monoclinic HfO<sub>2</sub>(-111) with hydroxyl coverages of 2.3 OH/nm² (terminal) and 2.3 OH/nm² (bridging), reaction O-H* + SiH2(NEt2)2 → O-SiH2(NEt2)* + HNEt2 (first ligand exchange), surface supercell of 1.31 nm² by transition-state theory on HSE06-D3(BJ)//r2SCAN+rVV10 (remark: r2SCAN+rVV10 missed its lab check on barriers; a barrierless path may exist; a higher saddle may lie on the way; a lower path may exist; the products lie above the transition state; the reference surface relaxed to a lower form) -> log10 k (s⁻¹) for barrier crossing from the adsorbed state, 100 °C 10.9, log10 k (s⁻¹) for barrier crossing from the adsorbed state, 200 °C 11.2, log10 k (s⁻¹) for barrier crossing from the adsorbed state, 300 °C 11.4, log10 k (s⁻¹) for barrier crossing from the adsorbed state, 400 °C 11.5
amorphous Si3N4 with 4.3 NH2 and 4.3 NH per nm², tricarbonyl(trimethylenemethane)ruthenium adsorbed, 1.16 nm² cell by transition-state theory on rev-vdW-DF2//r2SCAN+rVV10 (remark: not checked against measurements; one patch of a glass that a learned potential made; the slab has a lower form) -> Arrhenius E<sub>a</sub> for molecular desorption at 250 °C 0.47 eV, log10 k<sub>des</sub> (k<sub>des</sub> in s⁻¹) for desorption of the intact molecule at 150 °C 11.5, log10 k<sub>des</sub> (k<sub>des</sub> in s⁻¹) for desorption of the intact molecule at 250 °C 12.6
amorphous SiO<sub>2</sub> with 4.1 OH/nm², reaction O-[C3H9Si]* + Hf(MeCp)2Me2 → O-Hf(MeCp)2Me* + [C3H9Si]Me (Hf(MeCp)2Me2 = dimethylbis(methylcyclopentadienyl)hafnium) at a full inhibitor layer of (dimethylamino)trimethylsilane (bound by SiMe3(NMe2) + H* → SiC3H9* + C2H7N; 2.8 per nm²), less one molecule per cell,, supercell area of 1.45 nm² by HSE06-D3(BJ)//r2SCAN+rVV10 (remark: not checked against measurements; a higher saddle may lie on the way; from a constrained structure, not a true saddle; one patch of a glass that a learned potential made; the slab has a lower form) -> transition-state energy relative to the separated reactants 2.56 eV, activation energy E<sub>a</sub> referenced to the adsorbed state 3.51 eV
clean (110) surface of RuAl, Al atom (bonded to 2 C, and to 2 Ru of the surface) of intact adsorbed AlHMe2, surface coverage 1.00 nm⁻² by PBEsol ΔSCF on r2SCAN+rVV10 geometries (remark: its lab check passed, but had no case like this; partly dissociated, with a bond stretched by over 18%; at best metastable, as a reacted form is lower) -> Al 2p3/2 BE shift from the substrate signal 0.16 eV
SiMe3F adsorbed on bare Rh(111), coverage 1.01 per nm², intact by r2SCAN+rVV10 (remark: this method missed its lab check) -> binding energy to the surface (negative if bound) -0.65 eV
gas-phase dissociative ionization e⁻ + tBu-amd → (CH3)3CNCNC(CH3)3⁺ + CH3 + 2 e⁻, parent molecule: the neutral radical of the N,N'-di-tert-butylacetamidinato ligand by PBE0-D3(BJ)//ωB97X-D3(BJ) (remark: not checked against measurements) -> E<sub>th</sub> (thermochemical, 0 K) 8.73 eV
wurtzite GaN, gallium monovacancy (V<sub>Ga</sub>), total magnetization (μB): 3 for q = 0, 2 for q = -1 by DD-r2SCAN (remark: the spin is unsure; such values missed their lab check) -> 0 K emission peak width (FWHM) for capture of a VBM hole by the -1 charge state 0.34 eV
reaction 2 Ni(dmap)2(g) + 2 Si2Cl6(g) → Ni2Si(s) + 4 CH3N(CH3)CH2C(CH3)O(g) + 3 SiCl4(g) + 2 H2(g), dmap: 1-dimethylamino-2-propoxide by CCSD(T) with measured sublimation enthalpies and rev-vdW-DF2's formation energy of the solid -> change in enthalpy on reaction, ΔH, at 298 K 0.80 eV
2×1-reconstructed Si<sub>0.5</sub>Ge<sub>0.5</sub>(100) surface, one H per dimer atom, etch step H2O2(g) → H2O (near the surface, with no covalent bond to it) + O (on the site's own Ge and its neighbour Si), with the surface's Ge-Si (the named bond) parted (the first reaction of H2O2 near the Ge-Si dimer bond of (*Si)2(*SiH)GeH), initial first coordination shell of one Si: H at 1.49 Å and Ge at 2.38, 2.39, 2.44 Å, in-plane cell area 1.22 nm² by RPBE//r2SCAN+rVV10 (remark: not checked against measurements; one random arrangement of the alloy) -> E<sub>ads</sub> of the reactant prior to reaction (more negative = stronger binding) 0.09 eV, reaction energy ΔE<sub>r</sub> from the isolated reactants to the product -3.91 eV
clean amorphous InGaZnO<sub>4</sub> surface, C atom (bonded to 3 H and C; C-C 1.53 Å; 0.6 Å above the adsorbate-free surface's top heavy atom) of intact adsorbed GaEt3, surface coverage 0.86 nm⁻² by r2SCAN+rVV10 (remark: one small patch, and a learned potential made the glass; partly dissociated, with a bond stretched by over 18%; at best metastable, as a reacted form is lower) -> minimum C–H bond length 1.09 angstrom, max. C-H bond distance 1.10 angstrom
fourth transition state in the aqueous cleavage of the Si-O bond of Si(OH)3-OSiH3 (a cluster model of SiO2) by water, 3 further explicit waters, in pure water, associative path; at this point: Si-O breaks by B3LYP-D4/C-PCM -> Si–O distance to the leaving group 2.267 angstrom, absolute value of the imaginary frequency 163 cm-1
short-circuited Ta(111)/wurtzite AlN(0001)/Ta(111) capacitor, 8-cation-layer monodomain film, abrupt interfaces, body-centered cubic tantalum strained to match by PBEsol on r2SCAN+rVV10 geometries (remark: the same calculation in HSE06 missed its lab check; an electrode reconstructed) -> n-type Schottky barrier with polarisation pointing away from the interface 2.09 eV, electron Schottky barrier height with polarization pointing toward the interface 2.16 eV, φ<sub>Bp</sub> at the interface where P points from the electrode into the film 2.13 eV, E<sub>F</sub> − E<sub>V</sub> at the interface that the polarisation points towards 2.07 eV
O vacancy holding one H in amorphous In-Zn oxide (In:Zn = 1:3), q = -1, H bound to 3 Zn at 1.64/1.68/2.14 Å, closest H···O contact 2.50 Å by r²SCAN (remark: a learned potential made the glass; this method's wavenumbers just missed their lab check) -> largest harmonic wavenumber of the hydrogen vibrations 1627 cm-1, H Bader charge -0.45 e
pair of neutral K and La atoms in vacuum, lowest-lying state found, rV(r)/(Z_1Z_2) in atomic units by scalar-relativistic r2SCAN (remark: not checked against measurements; r2SCAN's free La atom has a configuration that isn't the lowest in CCSD(T)) -> screening function of the repulsive pair potential at 1.6 Å 0.00224, screening function of the repulsive pair potential at 1.8 Å 0.00132, screening function of the repulsive pair potential at 2 Å 0.000748, screening function of the repulsive pair potential at 2.2 Å 0.000397, screening function of the repulsive pair potential at 2.4 Å 0.000195, screening function of the repulsive pair potential at 2.6 Å 7.82e-05
epitaxial In<sub>0.5</sub>Ga<sub>0.5</sub>P on GaAs(001) with no misfit strain relaxation, As atom (bonded to 4 Ga at 2.45 to 2.46 Å; 7.7 Å into the GaAs from the interface) in a stack by HSE (remark: one small model of the interface; the alloy is an ordered stand-in) -> ground-state As partial charge from intrinsic atomic orbitals -0.08 e
SiCl<sub>3</sub>F adsorbed on Ru/Si-terminated CsCl-type RuSi(110) by r2SCAN+rVV10//rev-vdW-DF2 (remark: the same calculation in rev-vdW-DF2 missed its lab check on binding energies) -> Gibbs adsorption energy within the harmonic approximation at 200 °C and 10 Pa 0.72 eV, Gibbs adsorption energy within the harmonic approximation at 300 °C and 10 Pa 0.96 eV, Gibbs adsorption energy within the harmonic approximation at 400 °C and 10 Pa 1.19 eV